Simulation summary

rutile SnO2 (space group P42/mnm), Mg on Sn's site, net spin 3 μB at charge +1 and 2 μB at charge 0; DFT-r2SCAN (remark: the same atoms are lower as another defect; the spin is unsure; a lower electronic state was found; one charge would lose its carrier to a band; such values missed their lab check); reorganisation energy λ for q = +1, starting at the q = 0 equilibrium geometry: 0.33 eV; Huang–Rhys factor for lattice relaxation after the charge-state change 0 → +1, evaluated in charge state +1: 6.3; ħΩ (charge +1, +1/0 configuration coordinate): 20 meV; ħΩ (charge 0, +1/0 configuration coordinate): 16 meV
α-Al2O3 (space group R-3c), As on O's site, net spin 1 μB at charge +4 and 0 μB at charge +3; DD-r2SCAN (remark: it has rearranged away from the named sites; an unsure charge correction; such values missed their lab check); reorganisation energy λ for q = +4, starting at the q = +3 equilibrium geometry: 1.71 eV; Huang–Rhys factor for lattice relaxation after the charge-state change +3 → +4, evaluated in charge state +4: 48; ħΩ (charge +4, +4/+3 configuration coordinate): 30 meV; reorganisation energy λ for q = +3, starting at the q = +4 equilibrium geometry: 1.70 eV; Huang–Rhys factor for lattice relaxation after the charge-state change +4 → +3, evaluated in charge state +3: 31; ħΩ (charge +3, +4/+3 configuration coordinate): 48 meV
HfZrO4 (space group Pc), Sb on Hf's site, net spin 0 μB at charge -3 and 1 μB at charge -4, in a metastable form at charge -4; HISS (remark: one charge is never the lowest (negative U); the same atoms are lower as another defect; such values missed their lab check); reorganisation energy λ for q = -3, starting at the q = -4 equilibrium geometry: 1.68 eV; Huang–Rhys factor for lattice relaxation after the charge-state change -4 → -3, evaluated in charge state -3: 53; ħΩ (charge -3, -3/-4 configuration coordinate): 28 meV; ħΩ (charge -4, -3/-4 configuration coordinate): 26 meV
α-quartz SiO2, P–H defect pair (P_Si–H_i), net spin 0 μB at charge 0 and 1 μB at charge -1; DFT-HSE06 (remark: one charge is never the lowest (negative U); such values missed their lab check); reorganisation energy λ for q = 0, starting at the q = -1 equilibrium geometry: 2.37 eV